{"formula": "orthorhombic Sb₂Se₃", "sg": "Pnma", "case": "iridium substituting for antimony (Ir(Sb)), Wyckoff position 4c, coordinated by 6 Se at an average distance of 2.95 Å", "xc": "r2SCAN+rVV10", "remark": "this charge state isn't settled", "minimum Ir–Se interatomic distance in charge state -4 [angstrom]": 2.46, "magnitude of the Ir displacement from its lattice site for defect charge -4 [angstrom]": 0.19}
{"formula": "cubic ordered Mg₀.₂₅Zn₀.₇₅Se", "sg": "P-43m", "case": "iridium substituting for magnesium (Ir(Mg)), alloy with ordered site occupancies", "xc": "DD-RSH-CAM", "minimum Ir–Se interatomic distance in charge state 0 [angstrom]": 2.50, "magnitude of the Ir displacement from its lattice site for defect charge 0 [angstrom]": 0.00, "minimum Ir–Se interatomic distance in charge state -1 [angstrom]": 2.47, "magnitude of the Ir displacement from its lattice site for defect charge -1 [angstrom]": 0.34}